First-principles data

elpasolite K₂LiAlH₆; AFQMC; cohesive energy 2.474 eV/atom
Cu₂MoBr₆ [R3̄], +1.2% isotropic strain within the (0001) plane; rVV10; lowest optical phonon at the zone centre (negative if imaginary) 44.01 cm⁻¹
LiRuF₆ [P312]; DFT-r2SCAN (remark: without LO-TO splitting); top optical phonon 655 cm⁻¹
Ge₂N₂O [I4/mmm]; DFT (LDA); energy of formation -0.54 eV per atom
EuPdGe₃ [I4mm]; DFT-PBEsol; net moment 1.35 μB per atom
VNi [P2₁/m], +1.6% [010] uniaxial strain, lateral dimensions fixed; HSE12s; density of states within about 0.2 eV of the Fermi level 0.860 states/eV per atom; mean Fermi velocity 3.515 10⁵ m/s; energy relative to the unstrained cell 3.542 meV/atom; uniaxial stress, positive in tension 5.845 GPa
LiZn2GaS4 [I-42m], at 15 GPa; DFT-PBEsol (remark: without LO-TO splitting); top optical phonon 580 cm⁻¹
heazlewoodite (nickel subsulphide); DFT-HSE06; lowest optical phonon at the zone centre (negative if imaginary) 186.3 cm⁻¹